{"compound": "a-In-Ga-O (cation ratio In:Ga = 1:1)", "system": "In atom (neighbours O at 2.06, 2.08, 2.09, 2.13 and 2.18 Å; nearest metal Ga at 3.00 Å; 5.25 Å from the defect) at an O vacancy holding one H (charge 0; as H on metal; the missing O was bonded to 1 In and 2 Ga; nearest metals Ga at 1.8 Å, In at 2.1 Å, Ga at 2.8 Å, In at 3.5 Å and Ga at 3.7 Å)", "method": "HSE06 on r2SCAN geometries", "remark": "a learned potential made the glass; it may ionize in a larger cell; this form is never the stable one in HSE06", "integrated s spin density within the atom's PAW sphere [electrons]": 0.003, "p-projected spin density integrated over the atomic PAW sphere [electrons]": 0.001, "atomic d spin population ρ_d within the PAW radius [electrons]": 0.001}
{"compound": "AlCl2I adsorbed on Al/Cu-terminated θ-CuAl2(101)", "method": "rev-vdW-DF2", "remark": "this method missed its lab check on binding energies", "Gibbs adsorption energy within the harmonic approximation at 200 °C and 10 Pa [eV]": -0.41, "Gibbs adsorption energy within the harmonic approximation at 300 °C and 10 Pa [eV]": -0.15, "Gibbs adsorption energy within the harmonic approximation at 400 °C and 10 Pa [eV]": 0.10}
{"compound": "aqueous [As(H2SiO4)(OH)2]⁻", "system": "trigonal pyramidal, singlet, ligand bound by 1 O, protonated at O ×2; ligand, in any protonation state: silicate", "method": "B3LYP-D4/C-PCM with no outer waters", "As–O(ligand) bond length [angstrom]": 1.805, "shortest arsenic–hydroxide bond length [angstrom]": 1.798, "greatest arsenic–oxygen distance to coordinated OH⁻ [angstrom]": 1.843}
{"compound": "a free-standing (100) film of 6 cation layers cut from polar orthorhombic (Pca21) Hf0.5Zr0.5O2", "system": "polar axis c, Hf and Zr in alternate planes, 1×2 cell, bare, doped with 2 Lu for Hf and 1 O vacancy per 51 Å² cell, dopants in the second cation layer at the face with the lower vacuum level before doping", "method": "r2SCAN on r2SCAN+rVV10 geometries", "remark": "the same calculation in r2SCAN+rVV10 missed its lab check; the doped film is only metastable; includes a rearrangement of a face with the dopants in the middle", "segregation energy of Lu from the film's middle, negative if favorable [eV per Lu]": -0.070}
{"compound": "the gas-phase ligand exchange TaCp(CO)4 + AlH3 → TaH(CO)4 + AlH2Cp", "method": "transition-state theory with Eckart tunneling on r2SCAN-D4//ωB97X-D3(BJ)", "remark": "not checked against measurements; in ωB97M-V at 300 °C it's limited by the products' separation, so only an upper bound", "log10(k_∞/cm³ molecule⁻¹ s⁻¹) at 100 °C": -37.9, "log10(k_∞/cm³ molecule⁻¹ s⁻¹) at 200 °C": -31.4, "log10(k_∞/cm³ molecule⁻¹ s⁻¹) at 300 °C": -27.0, "log10(k_∞/cm³ molecule⁻¹ s⁻¹) at 400 °C": -24.0}
{"compound": "m-HfO2", "system": "C_O–Lu_Hf complex, most favourable atomic arrangement for each defect charge", "method": "HSE06", "remark": "the supercell may bias an open shell's anisotropy; not checked against measurements", "ΔE_f (q = 0) at a hydrostatic volume change ΔV/V_0 = -1.5% [meV]": 150, "ΔE_f (q = 0) at a hydrostatic volume change ΔV/V_0 = +1.5% [meV]": -138, "formation enthalpy change of the defect in charge state 0 with -2% equibiaxial strain in the (001) plane [meV]": 422, "formation enthalpy change of the defect in charge state 0 with +2% equibiaxial strain in the (001) plane [meV]": -442, "formation energy change ΔE_form of the defect in charge state 0 (uniaxial stress ∥ [100], -1% strain) [meV]": 95, "formation energy change ΔE_form of the defect in charge state 0 (uniaxial stress ∥ [100], +1% strain) [meV]": -100}
{"compound": "substitutional Ir at a site 4.3 Å below the Rh(111) surface", "method": "BEEF-vdW on rescaled rev-vdW-DF2 geometries", "remark": "the same calculation in rev-vdW-DF2 missed its lab check on pure metals", "E_sub (Ir replacing Rh, solid Ir and Rh as references) [eV]": -0.06}
{"compound": "a-Ga-Zn-O (cation ratio Ga:Zn = 2:1)", "system": "O atom (bonded to 2 Ga and 1 Zn; 2.71 Å from the defect) at interstitial H (charge -1; as H on metal; nearest metals Zn at 1.6 Å, Ga at 1.9 Å, Ga at 2.9 Å, Ga at 2.9 Å and Ga at 3.0 Å)", "method": "r2SCAN", "remark": "not checked against measurements; a learned potential made the glass; usually not the lowest form at this charge; without the cell's charged background, about 0.2 eV higher per unit of positive charge; with the core hole its sign may differ", "O 1s XPS binding energy shift (initial-state approximation) referenced to the mean of all O sites in the defect-free film [eV]": 0.01, "defect-induced initial-state shift in the O 1s binding energy of the same atom [eV]": -0.32}
{"compound": "C on O's site near the interface of amorphous Al2O3 on bixbyite In2O3(001)", "system": "6.2 Å into the bixbyite In2O3 from interface 1", "method": "HSE06", "remark": "one site in one model; includes a wider rearrangement of the stack; an unsure charge correction; its depth differs with its charge; this method missed its lab check", "+6/+2 ionization level above the VBM of bixbyite In2O3 [eV]": 2.41}
{"compound": "gas-phase ligand exchange Cu(P(CH3)3)(acac) + Al(CH3)3 → Cu(P(CH3)3)(CH3) + Al(acac)(CH3)2", "system": "acac: acetylacetonate", "method": "ωB97M-V//ωB97X-D3(BJ)", "remark": "not checked against measurements; a far lower saddle may exist", "activation enthalpy ΔH‡ at 298 K for the singlet pathway from isolated reactants [kJ mol⁻¹]": -38.4}
{"compound": "gas-phase reaction ZrF4 + H2O2 → Zr(OOH)F3 + HF", "method": "ωB97X-D3(BJ)", "length of the first reactant's zirconium–fluorine bond undergoing reaction [angstrom]": 1.90, "Mayer's bond order for the reacting zirconium-fluorine bond in the first-listed reactant": 0.92, "Hirshfeld charge of Zr in the first reactant [e]": 1.06, "bond distance d(H–O) (reactant 2, reacting bond) [angstrom]": 0.97, "MBO of the reacting H–O bond in reactant 2": 0.98}
{"compound": "5-coordinated surface site of ScF3 (100)", "system": "ligand transfer F* + Zn(CH3)2 → CH3* + ZnF(CH3), which hands CH3 to a top Sc atom (originally bonded to 5 F), simulation cell with a 1.62 nm² cross-section parallel to the surface", "method": "r2SCAN+rVV10", "remark": "not checked against measurements", "adsorption energy of the reactant in the initial state, negative when bound [eV]": -1.31, "reaction energy from the separated reactants to the separated products, in the surface's lowest form found [eV]": 1.70}
{"compound": "CH2CH2I adsorbed on Mo(110) precovered with 10.7 CO per nm²", "system": "1.12 nm² cell", "method": "rev-vdW-DF2", "net Bader charge of the adsorbate [e]": -0.10, "ΔWF on adsorption [eV]": -0.51, "top harmonic vibrational frequency of the adsorbed species [cm-1]": 3092}
{"compound": "interstitial H in amorphous In-W-Zn oxide (In:W:Zn = 3:1:2)", "system": "155-atom sample no. 6", "method": "HSE06 (relaxed in HSE06) + transition-state theory with r2SCAN prefactors", "remark": "a learned potential made the glass; the activation energy is too high, to judge by measurements on In-Ga-Zn oxides", "diffusion activation energy of the defect (charge state +1, 100–400 °C) [eV]": 1.16, "log10 of the Arrhenius prefactor of the diffusivity in cm²/s for charge +1 between 100 and 400 °C": -1.4}
{"compound": "SiC", "space_group": "P63mc", "system": "interstitial Li at the C core of the basal 90° Shockley partial, 4H polytype, Burgers vector 1/3⟨1-100⟩, line along ⟨11-20⟩, glide plane (0001), core structure: glide set, with the single-period reconstruction, one defect per 12.3 Å of line", "method": "r2SCAN", "remark": "this method missed its lab check in Si; the clean core has a lower form, which was corrected for", "binding energy to the dislocation in charge state +1 (positive = attractive) [eV]": 0.85}
{"compound": "thermal ALD of Ir on Ir(211) from Ir(EtCp)(cod), then H2O", "system": "doses: 10 Pa for 2 s then 100 Pa for 10 s, with 5 s purges, cod: 1,5-cyclooctadiene", "method": "a mean-field microkinetic model on rev-vdW-DF2 (worse than guessing on published processes)", "remark": "this model missed its lab check; every site acts as a step edge in the model; the precursor already loosens a ligand as it lands; the model has no sink for the precursor's carbon, so any that stays limits growth; no sign that the precursor is stable; the precursor may go on decomposing, so the real window may end far lower; the film may be impure", "ALD window upper limit (scan range 50–400 °C) [°C]": 400}